orthorhombic CaCuRhSr in Amm2, No. 38
functional: DFT (r2SCAN)
plasma frequency: 2.07 eV
root mean square (RMS) electron velocity on the Fermi surface: 3.33 ×10⁵ m/s
ρλ: 42.9 ×10⁻¹⁶ Ω m²
ħω_p,min: 1.90 eV
largest intraband plasma frequency: 2.17 eV
figure of merit ρλ along the optimal transport axis: 34.1 ×10⁻¹⁶ Ω m²

tetragonal GaLa5Zn4 in P4/mmm, No. 123
functional: DFT (r2SCAN)
n(Ga 4s) per atom summed over filled states: 1.2
occupied Ga 4s band center relative to the Fermi level: -5.90 eV
n(Ga 4p) per atom summed over filled states: 1.9
occupied Ga 4p band center relative to the Fermi level: -1.42 eV

monoclinic FO3SeY in P2_1/m, No. 11
functional: DFT (r2SCAN)
hole effective mass along the a axis: 0.99 mₑ
mh* (⊥ ab plane): 4.7 mₑ
mh* along b: 14 mₑ

triclinic C32H24N6O2 in P-1, No. 2
functional: r²SCAN+rVV10
energy spacing of the two uppermost valence bands: 0.03 eV

monoclinic K2Fe3(P2O7)2·2H2O in P2_1/c, No. 14
functional: r²SCAN+U
effective mass of electrons along the crystallographic b axis: 38 mₑ

triclinic Nd2(C2O4)3·6H2O in P-1, No. 2
functional: r²SCAN+rVV10
elastic stiffness constant C44: 28.8 GPa
elastic stiffness constant C55: 18.3 GPa
elastic stiffness constant C66: 9.3 GPa
elastic stiffness constant C14: 9.7 GPa
elastic stiffness constant C15: -10.9 GPa
elastic stiffness constant C16: 10.4 GPa

C12H25NO13 in P1
functional: r²SCAN+rVV10
n(N 2p) per atom summed over filled states: 4.1
mean energy of the filled nitrogen 2p states measured from the valence band edge: -5.31 eV

tetragonal FeIr2Ru in P4/mmm, No. 123
functional: DFT (r2SCAN)
n(Fe 3d) per atom summed over filled states: 6.5
occupied Fe 3d band center relative to the Fermi level: -3.61 eV
n(Ru 4d) per atom summed over filled states: 7.2
occupied Ru 4d band center relative to the Fermi level: -3.32 eV
n(Ir 5d) per atom summed over filled states: 7.9
occupied Ir 5d band center relative to the Fermi level: -3.73 eV